Relaxed structures from a DFT study of the gas-phase protolysis TiCl4 + CH3C(O)OH → Ti(CH3C(O)O)Cl3 + HCl

They can include metastable forms and fragments. Learned potentials proposed many of the starting structures.

A free molecule (2 C, 3 Cl, 3 H, 2 O and 1 Ti atoms, singlet), relaxed in ωB97X-D3(BJ):
11
pbc="F F F"
Ti 0.257 1.736 0.519
C -0.279 -1.973 -0.61
H 0.711 -2.453 -0.629
H -0.657 -1.953 -1.642
H -0.963 -2.531 0.041
C -0.123 -0.571 -0.126
O 0.632 0.264 -0.761
O -0.691 -0.115 0.9
Cl 1.552 3.062 -0.635
Cl 1.199 1.748 2.471
Cl -1.638 2.786 0.473

The reactants' complex (2 C, 4 Cl, 4 H, 2 O and 1 Ti atoms, singlet), relaxed in ωB97X-D3(BJ):
13
pbc="F F F"
Ti 2.135 0.575 -0.197
Cl 1.982 1.094 1.922
Cl 4.081 1.494 -0.553
Cl 1.096 1.888 -1.71
Cl 2.697 -1.459 -0.755
C -2.004 -1.107 0.657
H -2.891 -1.273 0.032
H -1.515 -2.053 0.918
H -2.323 -0.607 1.585
C -1.028 -0.206 -0.033
O 0.186 -0.309 0.138
O -1.57 0.709 -0.804
H -0.846 1.254 -1.2
